According to HSE06 hybrid DFT, interstitial C near the SiO<sub>2</sub> interfaces with the +c and −c polar faces of 4H-SiC (interface model 3) (4.8 Å into the amorphous SiO<sub>2</sub> from interface 1, the Si face, (0001), of 4H-SiC against SiO<sub>2</sub>, bonded to 1 O + 1 Si at charge +2, bonded to 1 O + 2 Si at charge -2) (remark: one site in one model; one charge is only metastable; includes a wider rearrangement of the stack; the defect moves or rebonds away from this site; its depth differs with its charge; this method missed its lab check; includes rebonding) has an optical charge-transition level from charge +1 to 0, relative to the 4H-SiC VBM of 1.41 eV, a reorganization energy in the final charge state, q = +1 → 0 of 1.50 eV and a total mass-weighted displacement, +1/0 of 15.4 amu^½ Å.